First-principles data

At the r²SCAN + transition-state theory level, V_O defect in amorphous InGaZnO<sub>4</sub> generated with a cooling rate of 3 K/ps (168-atom supercell, sample 5) (remark: a learned potential made the glass; not checked against measurements) shows an activation energy of the defect's diffusivity (charge +2, 100 to 400 °C) of 1.62 eV and a log10 of the diffusivity's Arrhenius prefactor in cm²/s (charge +2, 100 to 400 °C) of -0.8.
According to HSE06 + transition-state theory with r²SCAN prefactors, an O vacancy in amorphous In-Ga-Zn oxide (In:Ga:Zn = 1:3:6) (154-atom sample no. 4) (remark: a learned potential made the glass; not checked against measurements; corrected for the glass's own relaxation) has an activation energy of the defect's diffusivity (charge +2, 100 to 400 °C) of 1.14 eV and a log10 of the diffusivity's Arrhenius prefactor in cm²/s (charge +2, 100 to 400 °C) of -1.1.
At the DD-PBE0 + transition-state theory with r²SCAN prefactors level, H interstitial in amorphous In-Ga-Zn-O (In:Ga:Zn = 1:3:2) (168-atom supercell, sample 5) (remark: a learned potential made the glass; the activation energy is too high, to judge by measurements; the highest saddle's energy is only estimated) shows an activation energy of the defect's diffusivity (charge +1, 100 to 400 °C) of 1.46 eV and a log10 of the diffusivity's Arrhenius prefactor in cm²/s (charge +1, 100 to 400 °C) of -1.2.
At the HSE06 + transition-state theory with r²SCAN prefactors level, H interstitial in amorphous In-Ga-Zn-O (In:Ga:Zn = 1:4:1) (174-atom supercell, sample 4) (remark: a learned potential made the glass; the activation energy is too high, to judge by measurements) shows an activation energy of the defect's diffusivity (charge +1, 100 to 400 °C) of 1.57 eV and a log10 of the diffusivity's Arrhenius prefactor in cm²/s (charge +1, 100 to 400 °C) of -1.7.
At the HSE06 + transition-state theory with r²SCAN prefactors level, oxygen vacancy in amorphous mixed In–Ga oxide, metal ratio In:Ga = 3:1 (averaged over samples) (remark: a learned potential made the glass; not checked against measurements) shows an activation energy of the defect's diffusivity (charge +2, 100 to 400 °C) of 1.43 eV.
According to HSE06 + transition-state theory with r²SCAN prefactors, oxygen vacancy in amorphous mixed Ga–Zn oxide, metal ratio Ga:Zn = 1:2 (156-atom supercell, sample 3) (remark: a learned potential made the glass; not checked against measurements; corrected for the glass's own relaxation) has an activation energy of the defect's diffusivity (charge +2, 100 to 400 °C) of 1.26 eV and a log10 of the diffusivity's Arrhenius prefactor in cm²/s (charge +2, 100 to 400 °C) of -1.3.
According to HSE06 (relaxed in HSE06) + transition-state theory with r²SCAN prefactors, H interstitial in an amorphous In-Zn mixed oxide (In:Zn = 1:3 by moles of metal) (153-atom supercell, sample 5) (remark: a learned potential made the glass; the activation energy is too high, to judge by measurements; the highest saddle's energy is only estimated) has an activation energy of the defect's diffusivity (charge +1, 100 to 400 °C) of 1.32 eV and a log10 of the diffusivity's Arrhenius prefactor in cm²/s (charge +1, 100 to 400 °C) of -1.7.
At the HSE06 (relaxed in HSE06) + transition-state theory with r²SCAN prefactors level, V_O in amorphous In-Ga-Zn-O (In:Ga:Zn = 5:1:6 at. ratio) (162-atom supercell, sample 1) (remark: a learned potential made the glass; not checked against measurements; the highest saddle's energy is only estimated) shows an activation energy of the defect's diffusivity (charge +2, 100 to 400 °C) of 1.20 eV and a log10 of the diffusivity's Arrhenius prefactor in cm²/s (charge +2, 100 to 400 °C) of -1.3.
At the r²SCAN + transition-state theory level, H interstitial in an amorphous In-Zn mixed oxide (In:Zn = 5:1 by moles of metal) (174-atom supercell, sample 1) (remark: a learned potential made the glass; the activation energy is too high, to judge by measurements) shows an activation energy of the defect's diffusivity (charge +1, 100 to 400 °C) of 1.11 eV and a log10 of the diffusivity's Arrhenius prefactor in cm²/s (charge +1, 100 to 400 °C) of -2.4.
At the HISS + transition-state theory with r²SCAN prefactors level, interstitial H in amorphous In-Ga-Zn oxide (In:Ga:Zn = 3:1:1) (168-atom sample no. 8) (remark: a learned potential made the glass; the activation energy is too high, to judge by measurements; the highest saddle's energy is only estimated) shows an activation energy of the defect's diffusivity (charge +1, 100 to 400 °C) of 1.59 eV and a log10 of the diffusivity's Arrhenius prefactor in cm²/s (charge +1, 100 to 400 °C) of -0.1.
At the HSE06 (relaxed in HSE06) + transition-state theory with r²SCAN prefactors level, oxygen vacancy in amorphous mixed In–Ga oxide, metal ratio In:Ga = 1:1 (180-atom supercell, sample 5) (remark: a learned potential made the glass; not checked against measurements) shows an activation energy of the defect's diffusivity (charge +2, 100 to 400 °C) of 0.93 eV and a log10 of the diffusivity's Arrhenius prefactor in cm²/s (charge +2, 100 to 400 °C) of -2.0.
At the HSE06 + transition-state theory with r²SCAN prefactors level, oxygen vacancy in amorphous mixed In–Ga oxide, metal ratio In:Ga = 1:2 (180-atom supercell, sample 1) (remark: a learned potential made the glass; not checked against measurements; a lower path may be missing) shows an activation energy of the defect's diffusivity (charge +2, 100 to 400 °C) of 1.33 eV and a log10 of the diffusivity's Arrhenius prefactor in cm²/s (charge +2, 100 to 400 °C) of -0.1.
At the HSE06 (relaxed in HSE06) + transition-state theory with r²SCAN prefactors level, a-In<sub>2</sub>O<sub>3</sub>:H_i (180-atom supercell, sample 5) (remark: a learned potential made the glass; the activation energy is too high, to judge by measurements) shows an activation energy of the defect's diffusivity (charge +1, 100 to 400 °C) of 1.29 eV and a log10 of the diffusivity's Arrhenius prefactor in cm²/s (charge +1, 100 to 400 °C) of -0.9.
At the HISS + transition-state theory with r²SCAN prefactors level, interstitial H in amorphous In-Ga-Zn oxide (In:Ga:Zn = 1:2:1) (171-atom sample no. 7) (remark: a learned potential made the glass; the activation energy is too high, to judge by measurements) shows an activation energy of the defect's diffusivity (charge +1, 100 to 400 °C) of 1.13 eV and a log10 of the diffusivity's Arrhenius prefactor in cm²/s (charge +1, 100 to 400 °C) of -1.5.
At the DD-PBE0 + transition-state theory with r²SCAN prefactors level, oxygen vacancy in amorphous mixed In–Zn oxide, metal ratio In:Zn = 2:1 (168-atom supercell, sample 4) (remark: a learned potential made the glass; not checked against measurements) shows an activation energy of the defect's diffusivity (charge +2, 100 to 400 °C) of 1.16 eV and a log10 of the diffusivity's Arrhenius prefactor in cm²/s (charge +2, 100 to 400 °C) of -1.0.
At the r²SCAN + transition-state theory level, H interstitial in an amorphous In-Zn mixed oxide (In:Zn = 1:1 by moles of metal) (162-atom supercell, sample 4) (remark: a learned potential made the glass; the activation energy is too high, to judge by measurements; corrected for the glass's own relaxation) shows an activation energy of the defect's diffusivity (charge +1, 100 to 400 °C) of 1.45 eV and a log10 of the diffusivity's Arrhenius prefactor in cm²/s (charge +1, 100 to 400 °C) of -1.8.
According to HSE06 + transition-state theory with r²SCAN prefactors, H interstitial in an amorphous Ga-Zn mixed oxide (Ga:Zn = 1:5 by moles of metal) (150-atom supercell, sample 4) (remark: a learned potential made the glass; the activation energy is too high, to judge by measurements) has an activation energy of the defect's diffusivity (charge +1, 100 to 400 °C) of 1.03 eV and a log10 of the diffusivity's Arrhenius prefactor in cm²/s (charge +1, 100 to 400 °C) of -1.5.
At the r²SCAN + transition-state theory level, oxygen vacancy in amorphous mixed In–Ga oxide, metal ratio In:Ga = 1:5 (180-atom supercell, sample 6) (remark: a learned potential made the glass; not checked against measurements; corrected for the glass's own relaxation) shows an activation energy of the defect's diffusivity (charge +2, 100 to 400 °C) of 1.94 eV and a log10 of the diffusivity's Arrhenius prefactor in cm²/s (charge +2, 100 to 400 °C) of -1.0.
At the HSE06 (relaxed in HSE06) + transition-state theory with r²SCAN prefactors level, oxygen vacancy in amorphous mixed In–Ga oxide, metal ratio In:Ga = 2:1 (180-atom supercell, sample 2) (remark: a learned potential made the glass; not checked against measurements; the highest saddle's energy is only estimated) shows an activation energy of the defect's diffusivity (charge +2, 100 to 400 °C) of 1.31 eV and a log10 of the diffusivity's Arrhenius prefactor in cm²/s (charge +2, 100 to 400 °C) of -0.6.
At the DD-PBE0 + transition-state theory with r²SCAN prefactors level, H interstitial in an amorphous Ga-Zn mixed oxide (Ga:Zn = 2:1 by moles of metal) (168-atom supercell, sample 7) (remark: a learned potential made the glass; the activation energy is too high, to judge by measurements) shows an activation energy of the defect's diffusivity (charge +1, 100 to 400 °C) of 1.18 eV and a log10 of the diffusivity's Arrhenius prefactor in cm²/s (charge +1, 100 to 400 °C) of -1.9.
According to HSE06 + transition-state theory with r²SCAN prefactors, V_O in amorphous In-Ga-Zn-O (In:Ga:Zn = 4:1:1 at. ratio) (174-atom supercell, sample 1) (remark: a learned potential made the glass; not checked against measurements; the highest saddle's energy is only estimated) has an activation energy of the defect's diffusivity (charge +2, 100 to 400 °C) of 1.46 eV and a log10 of the diffusivity's Arrhenius prefactor in cm²/s (charge +2, 100 to 400 °C) of -0.7.
At the HISS + transition-state theory with r²SCAN prefactors level, oxygen vacancy in amorphous mixed Ga–Zn oxide, metal ratio Ga:Zn = 1:1 (162-atom supercell, sample 3) (remark: a learned potential made the glass; not checked against measurements) shows an activation energy of the defect's diffusivity (charge +2, 100 to 400 °C) of 1.76 eV and a log10 of the diffusivity's Arrhenius prefactor in cm²/s (charge +2, 100 to 400 °C) of 0.5.
According to HSE06 (relaxed in HSE06) + transition-state theory with r²SCAN prefactors, interstitial H in amorphous In-Ga-Zn oxide (In:Ga:Zn = 2:1:3) (mean over samples) (remark: a learned potential made the glass; the activation energy is too high, to judge by measurements) has an activation energy of the defect's diffusivity (charge +1, 100 to 400 °C) of 1.30 eV.
At the HISS + transition-state theory with r²SCAN prefactors level, a-Ga<sub>2</sub>O<sub>3</sub>:H_i (180-atom supercell, sample 6) (remark: a learned potential made the glass; the activation energy is too high, to judge by measurements; the highest saddle's energy is only estimated) shows an activation energy of the defect's diffusivity (charge +1, 100 to 400 °C) of 1.68 eV and a log10 of the diffusivity's Arrhenius prefactor in cm²/s (charge +1, 100 to 400 °C) of -2.0.
According to HISS + transition-state theory with r²SCAN prefactors, interstitial H in amorphous In-Ga-Zn oxide (In:Ga:Zn = 4:2:3) (168-atom sample no. 6) (remark: a learned potential made the glass; the activation energy is too high, to judge by measurements; the highest saddle's energy is only estimated) has an activation energy of the defect's diffusivity (charge +1, 100 to 400 °C) of 1.12 eV and a log10 of the diffusivity's Arrhenius prefactor in cm²/s (charge +1, 100 to 400 °C) of -1.3.
According to DD-PBE0 + transition-state theory with r²SCAN prefactors, V_O in amorphous In-Ga-Zn-O (In:Ga:Zn = 10:1:1 at. ratio) (averaged over samples) (remark: a learned potential made the glass; not checked against measurements) has an activation energy of the defect's diffusivity (charge +2, 100 to 400 °C) of 1.27 eV.
According to r²SCAN + transition-state theory, V_O in amorphous In-Ga-Zn-O (In:Ga:Zn = 2:3:1 at. ratio) (174-atom supercell, sample 8) (remark: a learned potential made the glass; not checked against measurements; corrected for the glass's own relaxation) has an activation energy of the defect's diffusivity (charge +2, 100 to 400 °C) of 1.14 eV and a log10 of the diffusivity's Arrhenius prefactor in cm²/s (charge +2, 100 to 400 °C) of -2.3.